{"compound": "zinc-blende BN", "system": "Mg_{B}-Si_{B} complex, charge +1, spin 1/2, about Cs symmetry, nucleus: B with 4 N at 1.54 to 1.56 Å, 1.54 Å from the atom with the most spin", "method": "PBEsol on HSE06 geometries", "isotropic component of the boron-11 hyperfine interaction [MHz]": -8.64, "¹¹B anisotropic hyperfine constant b (A∥ = a + 2b) [MHz]": 0.82, "¹¹B nuclear quadrupole coupling eQV_zz/h [MHz]": 0.26, "atomic spin population (Voronoi partitioning) [electrons]": 0.002}